Calculated properties

compound  system  functional  remark  ¹⁷O quadrupole coupling constant (C_Q) [MHz]
amorphous InGaZnO$_{4}$ with a low mass density of 4.75 g cm⁻³  O atom (bonded to 1 In and 2 Ga at 1.85 to 2.24 Å), melt-quench model no. 2, without defects  LAK on r2SCAN geometries  such values missed their lab check; a learned potential made the glass  -4.63